Simulation summary

| Compound | Space group | System | Functional | Remark | Surface energy [J/m²] |
|---|---|---|---|---|---|
| InGaTe₂ (11-20) | R-3m, No. 166 | 8.3 Å thin film | MS2 | doubtful: it includes the strain energy of another functional's geometry | 0.29 |
| Pb₃S₂Se (11-20) | P-3m1, No. 164 | 4.2 Å thin film | LAK | doubtful: it includes the strain energy of another functional's geometry | 0.18 |
| HfPtSi (001) | Pnma, No. 62 | 7.5 Å thin film | r2SCAN+D3(BJ)-ATM | doubtful: it includes the strain energy of another functional's geometry | 2.67 |
| CdSb (010) | Pbca, No. 61 | 12.4 Å thin film | MACE-MPA-0 (machine-learned potential) | - | 0.31 |